DFT results

In3Ga2AlP6 [Pm, no. 6], neutral missing Ga atom (VGa) (site 2 of 2), 24-atom supercell | PBEsol+D3(BJ) (remark: doubtful: the moment doesn't fit the electron count, so bands are partly filled on this k-mesh) | net spin moment of the cell 0.810 μB | largest spin moment on one atom 0.105 μB
Sr2CdO3 [P-3m1, no. 164] | PBEsol | volume 15 Å³ per atom
In8PAs7 [Cm, no. 8], Sn incorporated on the In sublattice (SnIn) (site 5 of 8), 1/16 substitution | r2SCAN | lattice constant a 29.08 Å | lattice constant b 4.325 Å | lattice constant c 7.475 Å | mean distance from the doped site to its 4 nearest neighbours 2.675 Å | change in volume per atom 0.940 %
PtPd8 [I4/mmm, no. 139], neutral interstitial O (O_{i}), 27-atom supercell | rev-vdW-DF2 | density of states within about 0.4 eV of the Fermi level 1.541 states/eV per atom
La4Ti2Zn2BiAs3O4 [Fmm2] | r2SCAN | calculated band gap 0.0 eV
GeSbTe3, S incorporated on the Te sublattice (STe) (next to 1 Ge and 2 Sb) in a sheet, 16.7% S-doped | r2SCAN+SOC | density of states within about 0.4 eV of the Fermi level 0.434 states/eV per atom
famatinite Cu3SbS4 [I-42m, no. 121], Bi incorporated on the Sb sublattice (BiSb), 1/4 substitution | HSE03 | density of states within about 0.4 eV of the Fermi level 0.134 states/eV per atom
Mg7In2(11-20) surface [P-31m, no. 162], 11.0 Å slab | r2SCAN | surface energy 0.7 J/m²
Hf3SiO8 [P-43m, no. 215], neutral missing O atom (VO) (3-fold site), 48-atom supercell | HSE06 | mean outward shift of the defect site's first shell of neighbours -0.061 Å | largest shift of a host atom 0.071 Å
BeCdSe2 [Pmn21, no. 31] | HSE06 | calculated widest gap near the Fermi level 2.387 eV | calculated gap between filled and empty levels 2.387 eV
La2Fe2GeSi [P4mm, no. 99], neutral missing Ge atom (VGe), 24-atom supercell | PBEsol | density of states within about 0.4 eV of the Fermi level 1.069 states/eV per atom
Sc5FeZn4(110) surface [P4/mmm, no. 123], 6.8 Å slab | PBEsol | work function 3.9 eV